DFT results

Within PET-OMAD-S (machine-learned potential), In2AlNAs2 (Cm) is found to have a formation energy per atom of -0.24 eV/atom.

HfSnO4 (Pmmn) was studied in SCAN (remark: doubtful: it includes the strain energy of another functional's geometry), where its formation energy per atom equals -2.79 eV/atom.

Within DFT-PBE, Nb2O5 (diniobium pentoxide) (I4/mmm) (remark: doubtful: it includes the strain energy of another functional's geometry) is found to have a formation energy per atom of -2.61 eV/atom. Experimentally, Nb2O5 (phase not stated) has a formation enthalpy of -463.2 kcal/mol (298 K).

Pb3SnTi2O9 (P4mm) was studied in MACE-MPA-0 (machine-learned potential), where its formation energy per atom equals -2.16 eV/atom.